Calculated properties

formula  symmetry  system  method  remark  result
gaseous Ga(NHMe)3  -  name: tris(methylamido)gallium  CCSD(T)//ωB97X-D3(BJ)  -  vertical ionization energy 8.26 eV
amorphous In-Ga-Zn oxide (In:Ga:Zn = 3:1:1)  -  O atom (of a hydroxyl; neighbours In at 2.12 Å (which has 6 O), In at 2.25 Å (5 O), In at 2.61 Å (6 O); H at 0.978 Å; 0.98 Å from the defect) at an O vacancy holding two H (charge +2; as one H on metal and a hydroxyl; the missing O was bonded to 1 In and 2 Ga; nearest metals Ga at 1.9 Å, Ga at 2.2 Å, In at 2.8 Å, In at 3.4 Å and In at 3.5 Å)  DFT (r2SCAN)  not checked against measurements; a learned potential made the glass; without the cell's charged background, about 0.2 eV higher per unit of positive charge; with the core hole its sign may differ  initial-state O 1s core-level binding energy shift relative to the O average in the defect-free film 0.67 eV; initial-state oxygen 1s core-electron binding energy minus that of the same atom without the defect 1.59 eV
GaN  -  germanium-cadmium pair (GeGa–CdGa), spin-1/2 center with charge +1 and roughly C1 symmetry  r2SCAN on HSE06 geometries  -  N↑ − N↓ summed over all Cd atoms 0.04 electrons; N↑ − N↓ summed over all Ga atoms -0.03 electrons; N↑ − N↓ summed over all Ge atoms 0.00 electrons; N↑ − N↓ summed over all N atoms 1.00 electrons
NbAl3  I4/mmm  dissolved Mn, rich limits set by the pure elements or spontaneous vacancies, ignoring other compounds  DFT (r2SCAN)  this method missed its lab check  Q (V_Al mechanism, equilibrium, Nb-rich, from the most stable site) 3.05 eV; Q (V_Al mechanism, equilibrium, Al-rich, from the most stable site) 5.01 eV